DFT results

1. clean platinum (111) surface, reaction C2H3O2* → CH3* + CO2 at a full inhibitor layer of acetic acid (bound by AcOH → C2H3O2* + ½ H2; 7.2 per nm²), 1.67 nm² cell: transition-state theory on r2SCAN+rVV10 (remark: this method missed its lab check on layers' densities and losses; a higher saddle may lie on the way; faster ways of decomposing weren't searched) log10 of the site-normalized net reaction rate in s⁻¹ at 150 °C, with competing channels neglected -15.8, log10 of the site-normalized net reaction rate in s⁻¹ at 250 °C, with competing channels neglected -10.2, log10 of the site-normalized net reaction rate in s⁻¹ at 350 °C, with competing channels neglected -6.4, log10 of the site-normalized net reaction rate in s⁻¹ at 450 °C, with competing channels neglected -3.7
2. clean ruthenium (0001) surface, reaction HfCp2Me2 → C12H15Hf* + H* (by C-H scission; HfCp2Me2 = bis(cyclopentadienyl)dimethylhafnium) at a full inhibitor layer of acetylacetone (enol) (bound by Hacac → C5H7O2* + ½ H2; 2.5 per nm²), 1.57 nm² cell: r2SCAN+rVV10 (remark: not checked against measurements; the inhibitors move aside, over an unknown barrier) ΔE‡ relative to the separated reactants 0.72 eV, activation barrier from the adsorbed state 1.66 eV, ΔETS, inhibited minus uninhibited surface, each at its best site 2.11 eV, energy change of reaction from isolated reactants to adsorbed products 0.10 eV